First-principles data

* GaAlAs2 (P-4m2) with C on 12.5% of the Al sites (1.4×10²¹ cm⁻³), ordered alloy, periodic array of neutral dopants, at the undoped r2SCAN lattice, no spin-orbit coupling: LAK on r²SCAN geometries (remark: not checked against measurements) energy shift of the top of the valence band on doping, with the cores of the host atoms lined up 0.019 eV, spectral weight PKm(k) of the valence band edge state 95 %, VBM weight on C 1.3 %, minority-spin VBM minus majority-spin VBM 0.031 eV, EC(doped) − EC(undoped) with the host cores aligned -0.105 eV, unfolded weight at the conduction band edge Ec 88 %
* H interstitial in amorphous Sn-Zn-O (Sn:Zn = 1:1), number of atoms: 155, sample index: 4, Fermi level: CBM, reference: ½H2: HSE06 (remark: a learned potential made the glass; not checked against measurements) formation energy at the most stable site in charge state +1 -1.33 eV, energy of formation at the most favourable site (charge -1, only the hydride included at -1) 0.87 eV, lowest formation energy over all sites for a hydroxyl next to two trapped electrons at charge -1 -0.31 eV